formula  symmetry  system  functional  remark  surface energy [J/m²]
LiTiSi2O6  C2/c  (001) surface, 5.0 Å film  r2SCAN+D3(BJ)  -  1.85
monoclinic AlGa₃BAs₅  Cm  (010) face, 5.8 Å thick  mBEEF  doubtful: it includes the strain energy of another functional's geometry  0.73
monoclinic Zr₈N₂O₃  C2/m  (110) face, 16.4 Å thick  HSE06  doubtful: it includes the strain energy of another functional's geometry  2.10
orthorhombic beryllium silicon nitride  Pna2₁  (100) face, 7.5 Å thick  GGA-PBEsol  -  2.53
tetragonal SnCs₂Cl₄Br₂  I4/mmm  (100) face, 11.3 Å thick  GGA-PBEsol  -  0.09
hexagonal Sn₃NiPt₂La₃  P6̄2m  (101̄0) face, 19.7 Å thick  HSEsol  doubtful: it includes the strain energy of another functional's geometry  1.26
cubic Al₂NiPt  Fm3̄m  (110) face, 6.3 Å thick  r²SCAN  -  1.42
CsHO  Pnma  (100) surface, 11.0 Å film  HISS+SOC  doubtful: it includes the strain energy of another functional's geometry  0.20
trigonal Sn₃Sb₂Se₆  P3̄1m  (101̄1) face, 9.3 Å thick  GGA-PBEsol  -  0.24
orthorhombic Ag₂RaSiSe₄  I222  (001) face, 8.4 Å thick  r²SCAN  -  0.30
CoPd  R-3m  (0001) surface, 8.4 Å film  HSE06  doubtful: it includes the strain energy of another functional's geometry  0.65
tetragonal RuTa₄  I4/m  (110) face, 5.1 Å thick  PET-OMAD-S (machine-learned potential)  -  3.17
vacancy-ordered double perovskite Cs2HfBr6  Fm-3m  (111) surface, 6.2 Å film  GGA-PBEsol  -  0.06
tetragonal GaRh₂CaGe  I4mm  (100) face, 4.2 Å thick  MACE-MPA-0 (machine-learned potential)  -  1.24
trigonal Zn₄Au₃Rh₂  P3̄m1  (112̄0) face, 8.6 Å thick  vdW-DF3-opt1  doubtful: it includes the strain energy of another functional's geometry  1.49
rhombohedral Ru₄Zr₃Sc  R3̄m  (101̄0) face, 5.3 Å thick  r²SCAN  -  2.44
hexagonal Au₃Pd₃Mg  P6₃/m  (0001) face, 9.3 Å thick  HSE06  doubtful: it includes the strain energy of another functional's geometry  1.01
TiNbV  P4/nmm  (110) surface, 4.5 Å film  HSE06  doubtful: it includes the strain energy of another functional's geometry  2.22
orthorhombic HgAg₂GeS₂Se₂  Fmm2  (110) face, 5.8 Å thick  r²SCAN  -  0.42
orthorhombic BiVO₃  Pnma  (100) face, 8.4 Å thick  GGA-PBEsol  -  0.93
hexagonal CuZr₆As₂  P6̄2m  (101̄0) face, 6.4 Å thick  PET-OMAD-S (machine-learned potential)  -  1.73
LiNbO3-type magnesium titanate  -  (112̄0) face, 10.1 Å thick  rigid-ion Morse (force field)  -  1.84
tetragonal AuZr  P4/nmm  (001) face, 12.6 Å thick  SevenNet-0 (machine-learned potential)  -  1.82
MgVN2  R-3m  (11-20) surface, 7.2 Å film  SCAN+rVV10  doubtful: it includes the strain energy of another functional's geometry  2.44